Computed values

Calculations on a vacancy–fluorine defect pair (v$_\text{Si}$–F$_\text{O}$) in zircon-type ZrSiO$_{4}$ (most favourable atomic arrangement for each defect charge) with HSE06 (remark: the supercell may bias an open shell's anisotropy; not checked against measurements) yield an ε(0/-3) − E$_{VBM}$ at ΔV/V = -1.5% (hydrostatic) of 2.732 eV, an ε(0/-3) − E$_{VBM}$ at ΔV/V = +1.5% (hydrostatic) of 2.638 eV, a (0/-3) charge transition level above the VBM at -2% biaxial strain in the (001) plane of 2.724 eV, a (0/-3) charge transition level above the VBM at +2% biaxial strain in the (001) plane of 2.651 eV, a thermodynamic transition level (0/-3) relative to the valence band maximum, uniaxial stress along [100] giving -1% strain, energetically preferred orientation of 2.703 eV and a thermodynamic transition level (0/-3) relative to the valence band maximum, uniaxial stress along [100] giving +1% strain, energetically preferred orientation of 2.689 eV.

With LAK on r2SCAN geometries, we obtain for a Ga atom (bonded to 4 O; 3.25 Å from the defect) at an O vacancy with one H 3.1 Å away (charge -1; as H on metal; the missing O was bonded to 1 Ga and 2 Zn; the metals nearest to the vacant site are Zn at 1.6 Å, Ga at 1.6 Å, Zn at 2.2 Å, Zn at 2.6 Å and In at 3.3 Å) in amorphous In-Ga-Zn oxide (In:Ga:Zn = 2:1:1) (remark: such values missed their lab check; a learned potential made the glass; the structure isn't a minimum in HSE06; it may ionize in a larger cell; metals trap two of the electrons, and in HSE06 such forms are almost never as stable as charge +1; the sign means little, as η is near 1) a C_Q(⁷¹Ga) of 9.8 MHz.

With RPBE + harmonic transition-state theory on rescaled r2SCAN geometries and vibrations, we obtain for sulfur hopping between interstitial positions in WC (tungsten monocarbide) [P$\bar{6}$m2] (S on the C site with that atom kicked out in the ground state, along the fastest diffusion direction, in the (001) plane) (remark: not checked against measurements; the small cell strains the saddle, raising its energy; a lower path may have been missed; most of the impurity would be trapped at vacancies, so a measured diffusivity would be lower) a common logarithm of the diffusion constant in m² s⁻¹ at 100 °C of -61.0, a common logarithm of the diffusion constant in m² s⁻¹ at 400 °C of -36.8, a common logarithm of the diffusion constant in m² s⁻¹ at 800 °C of -25.7, an apparent activation energy of the diffusion coefficient at 400 °C of 4.01 eV and a log10 of the diffusion pre-exponential factor D$_{0}$ (m²/s) at 400 °C of -6.8.

Calculations on 1,3-cyclohexadiene adsorbed on Mo(110) precovered with 3.6 N(CH$_{3}$)$_{2}$ per nm² (1.12 nm² cell, chd: 1,3-cyclohexadiene) with RPBE//rev-vdW-DF2 (remark: the same calculation in rev-vdW-DF2 missed its lab check on clean surfaces; the layer rearranges into a higher form than its reference, and a lower one may exist) yield an adsorption energy (negative values indicate binding) of 1.32 eV and a ΔE$_{ads}$ relative to the clean surface (positive = weaker adsorption) of 2.33 eV.

Calculations on the reaction O(surface) + Cl2(g) → 2 Cl(surface) + 1/2 O2(g) on chlorine-modified α-quartz SiO$_{2}$(0001), obtained from the bare siloxane-terminated surface by replacing 3.5 O/nm² with 2 Cl apiece (periodic surface cell, 1.44 nm² in area) with HSE06//r2SCAN+rVV10 (remark: not checked against measurements; a rebuilt layer, which a real surface needn't reach) yield a mean reaction energy between zero coverage and this coverage of 0.37 eV.

Calculations on the reaction O2* → 2 O* on Ru(0001) precovered with 1.3 hfac per nm² (1.59 nm² cell, hfac: hexafluoroacetylacetonate) with r2SCAN+rVV10//rev-vdW-DF2 (remark: not checked against measurements; an adsorbed state may be short-lived; it may split as it lands) yield a reaction energy with each species adsorbed separately of -4.34 eV.

With HSE06, we obtain for an aluminum-on-arsenic antisite (Al$_\text{As}$) in AlAs (aluminium arsenide) (μ$_{tot}$(q = -1) = 1 μB, μ$_{tot}$(q = -2) = 0 μB) a generalized coordinate change ΔQ, charge states -1/-2 of 2.62 amu^½ Å and a largest atomic displacement between the -1 and -2 charge states of 0.15 Å.

Calculations on CH$_{2}$NH on Al/Cu-terminated θ-CuAl$_{2}$(101) with r2SCAN+rVV10//rev-vdW-DF2 (remark: the same calculation in rev-vdW-DF2 missed its lab check on binding energies) yield a Gibbs adsorption energy within the harmonic approximation at 200 °C and 10 Pa of -0.52 eV, a Gibbs adsorption energy within the harmonic approximation at 300 °C and 10 Pa of -0.25 eV and a Gibbs adsorption energy within the harmonic approximation at 400 °C and 10 Pa of 0.02 eV.

With LAK on r2SCAN geometries, we obtain for a Zn atom (bonded to 4 O; 3.95 Å from the defect) at an O vacancy with one H 4.2 Å away (charge +1; as H on metal; the missing O was bonded to 3 In and 1 Zn; the metals nearest to the vacant site are In at 2.0 Å, In at 2.3 Å, In at 2.5 Å, Zn at 2.6 Å and Zn at 2.6 Å) in amorphous In-Zn-O with In:Zn = 1:1 (remark: such values missed their lab check; a learned potential made the glass) a ⁶⁷Zn NMR quadrupolar coupling parameter C_Q of 33.5 MHz.

Calculations on the Mn-F complex formed by replacing two Cu atoms with one Mn and one F in Cu (copper) [Fm$\bar{3}$m] (108 sites, pair separation 4.59 Å, site-to-site distance 4.37 Å, zero shared host neighbours) with r2SCAN yield a nearest F–Cu separation of 2.23 Å and a distance of the fluorine atom from its nominal lattice position of 0.39 Å.

With HSE06 ΔSCF on r2SCAN+rVV10 geometries, we obtain for a surface Hf atom (bonded to 6 O, and to N of the adsorbate; 1.5 Å below the adsorbate-free surface's top heavy atom; one of 2 alike) beside intact adsorbed SiH2(NEt2)2 on OH-terminated m-HfO$_{2}$($\bar{1}$11) (terminal OH: 2.3 nm⁻², bridging OH: 2.3 nm⁻²) (adsorbate coverage of 0.57 per nm²) (remark: its lab check passed, but had no case like this; less sure for a transition metal in a compound) a ΔBE(Hf 4f7/2) vs. the substrate peak of 0.03 eV.

Calculations on the reaction PbBr2* → Pb vacancy + PbBr2(g) at a top Pb atom (originally bonded to 7 F) on (111) face of β-PbF$_{2}$ (periodic surface cell, 1.35 nm² in area) with ωB97M-V//r2SCAN+rVV10 (remark: not checked against measurements; may include a rearrangement of the surface; the vacancy's form may be peculiar to r2SCAN+rVV10) yield a ΔE$_{des}$ of the etch product of 2.97 eV.

With r2SCAN, we obtain for an O atom (bonded to 2 In and 2 Zn; 2.08 Å from the defect) at an O vacancy holding two H (charge +2; as one H on metal and a hydroxyl; the missing O was bonded to 2 In and 2 Zn; nearest metals In at 2.1 Å, Zn at 2.1 Å, Zn at 2.4 Å, In at 2.8 Å and Zn at 3.0 Å) in amorphous In-Zn-O with In:Zn = 1:2 (remark: not checked against measurements; a learned potential made the glass; without the cell's charged background, about 0.2 eV higher per unit of positive charge; with the core hole its sign may differ) an O 1s BE shift (initial state only) vs. mean O BE of the defect-free film of 0.42 eV and an initial-state O 1s core-level shift (CLS) from the same atom's binding energy in the pristine structure of 0.36 eV.

Calculations on a titanium–scandium defect pair (Ti$_\text{Al}$–Sc$_\text{Al}$) in AlN (aluminium nitride) (charge 0, spin 1/2, about Cs symmetry, nucleus: Al with 4 N at 1.87 to 1.89 Å, 3.23 Å from the atom with the most spin, mean of 2 alike) with r2SCAN on HSE06 geometries (remark: the isotropic part lacks core polarization) yield a ²⁷Al Fermi contact coupling A$_{iso}$ of 3.63 MHz and a ²⁷Al anisotropic hyperfine constant b (A∥ = a + 2b) of 0.53 MHz.

Calculations on the aqueous equilibrium [V(H2O)6]³⁺ + C2O4²⁻ ⇌ [V(C2O4)(H2O)4]⁺ + 2 H2O (ligand, in any protonation state: oxalate) with ωB97M-V/SMD//B3LYP-D4 with no outer waters (remark: this method missed its lab check; the method's mean absolute error on like measurements is 9.3 log units) yield a common logarithm of the equilibrium binding constant at 25 °C of 24.7 and a standard reaction free energy ΔG° at 25 °C of -141.3 kJ mol⁻¹.

Calculations on an O atom (bonded to 4 Zn; 3.50 Å from the defect) at an O vacancy (charge +2; the missing O was bonded to 4 Zn; nearest metals Zn at 1.9 Å, Zn at 1.9 Å, Zn at 2.1 Å, Zn at 2.3 Å and Zn at 3.4 Å) in amorphous In-Zn-O with In:Zn = 1:5 with HSE06 on r2SCAN geometries (remark: such values missed their lab check; a learned potential made the glass; includes a lasting rearrangement of the glass) yield a C_Q (e²qQ/h) of ¹⁷O of -2.26 MHz.